Computed values

formula  symmetry  system  theory  remark  result
InP  -  Cl_P, charge-neutral defect, Cl relaxed from the lattice site to an interstitial-like position next to a vacancy  HSE06 (partly with r2SCAN force constants) + T-matrix and Boltzmann transport  the same calculation in r2SCAN missed its lab check; rough, as it's largely extrapolated to long waves; rough, as an atom is too loosely held to be harmonic  lattice thermal conductivity at 300 K for a defect concentration of 1 × 10²¹ cm⁻³ 4.79 W/(m·K)
HfO2  Pca2_1  H_i-Mg_Hf complex, charge 0, spin 1/2, about C1 symmetry, nucleus: O with 3 Hf at 2.05 to 2.15 Å, 2.76 Å from the atom with the most spin  DFT-HSE06  this charge is never the stable one; the electron may be partly the host's own  atomic p spin population ρp (PAW sphere) 0.022 electrons
substitutional Ti on Si sites at the MoSi2(110)/TaN(0001) interface (tetragonal MoSi2, Ta-terminated WC-type TaN)  -  1 solute per 0.71 nm², 4:9 surface unit cell match, twist angle 0.1°, TaN strain 2.8% and 2.5%  DFT-r2SCAN  this method missed its lab check; an idealized interface, with no sites tried inside the TaN; the host has moments that may be an artifact; the conductor would break within itself first  Rice-Wang change in work of separation per solute atom, solute on the TaN fracture surface (negative if embrittling) 0.88 eV; change in ideal work of separation per unit area on solute segregation, solute remaining on the TaN surface 0.20 J m-2
amorphous 2:1:2 indium-gallium-zinc oxide  -  O atom (bonded to 1 In and 2 Ga; 3.82 Å from the defect) at interstitial H (charge +1; as a hydroxyl; nearest metals Ga at 2.5 Å, Ga at 2.5 Å, Zn at 2.6 Å, In at 2.7 Å and In at 2.7 Å)  DFT-r2SCAN  such values missed their lab check; a learned potential made the glass; includes a lasting rearrangement of the glass  nuclear quadrupole coupling constant C_Q of ¹⁷O 5.27 MHz; EFG tensor asymmetry 0.46